With r2SCAN+rVV10, we obtain for C7H11N3O4 (P21) an average Bader charge of C of 0.56 e, an average Bader charge of H of 0.11 e, an average Bader charge of O of -1.16 e and an average Bader charge of N of -0.16 e. With r2SCAN+rVV10, we obtain for AlPSe₂S₂ (#1) a C45 of -0.1 GPa, a C46 of -1.0 GPa and a C56 of 2.3 GPa. With r2SCAN, we obtain for Y₆Mg₂C (#12) a ρλ figure of merit along the worst transport axis of 143 ×10⁻¹⁶ Ω m². With r2SCAN, we obtain for Bi₂MgInO₆ (#146) a μ0M of 0.086 T. Calculations on MgTiO₃ (#140) with r2SCAN shifted to the HSE06 gap yield a direct optical absorption onset E_onset at 1 μm⁻¹ of 4.02 eV, a calculated onset–gap separation (E_onset − E_gap) of 0.27 eV, a direct optical absorption onset E_onset at 10 μm⁻¹ of 4.07 eV, a direct-transition absorption coefficient α(589 nm) of 0.00 per μm and an ideal solar conversion efficiency of a 0.5 micron thick PV cell without phonon-assisted absorption of 0.0 %. With r2SCAN+rVV10, we obtain for Ba2Mg2Sb3 (C2/m) an electron effective mass me* along the b direction of 0.31 m0, a mn* at 17° to the bc-plane normal of 0.43 m0 and an effective electron mass at 17° to the c direction of 5.1 m0. With r2SCAN, we obtain for Pd₂InGa (#123) an ε″ (interband, 0.5 eV) of 27, an ε″ (interband, 0.75 eV) of 11, an ε″ (interband, 1 eV) of 6.2, an ε″ (interband, 1.25 eV) of 7.3, an ε″ (interband, 1.5 eV) of 8.6 and an ε″ (interband, 2 eV) of 12. With r2SCAN+rVV10, we obtain for BaRhIrSb₂ (#119) an ε″ (interband, 3 eV) of 11 and an ε″ (interband, 5 eV) of 6.7. With r2SCAN, we obtain for superfluorous phase B (Mg₁₀Si₃O₁₄F₄) a slope of Eg versus pressure of 61.5 meV/GPa, a calculated hydrostatic deformation potential of the gap (dE_g/dlnV) of -9.40 eV, a calculated derivative of the smallest direct gap with respect to ln V of -9.44 eV and a bulk modulus of 153 GPa. With r2SCAN, we obtain for Y₅GeSe₄ (#71) an ε″ (interband, 3 eV) of 5.5 and an ε″ (interband, 5 eV) of 6.6. With r2SCAN, we obtain for La₈RuRh₂ (#12) a CIELAB lightness L* of 79, a CIELAB a* (+ red, − green) of 1, a CIELAB b* of 4 and a chroma C* of 4. With r2SCAN, we obtain for Ce₂Ir₅B₂ (#166) a reflectance at 450 nm of 56 %, a reflectance at 550 nm of 58 %, a reflectance at 633 nm of 59 % and a reflectance at 650 nm of 59 %.